First-principles data

Formula & Case & Method & Remark & Gas-phase electronic part of the Gibbs energy barrier at 25 °C [kJ/mol] & Continuum solvation part of the Gibbs energy barrier at 25 °C [kJ/mol] & Zero-point part of the Gibbs energy barrier at 25 °C [kJ/mol] & Thermal enthalpy part of the Gibbs energy barrier at 25 °C [kJ/mol] & Entropic (-TΔS) part of the Gibbs energy barrier at 25 °C [kJ/mol] \\
\hline
aqueous cleavage of the Si-O bond of Si(OPO(OH)2)(OSiH3)2-OSiH3 (a cluster model of SiO2) by water & 3 further explicit waters, in pure water, associative path & ωB97M-V/SMD//B3LYP-D4 & this method missed its lab check & 110.4 & -66.3 & 6.2 & -5.6 & 15.9 \\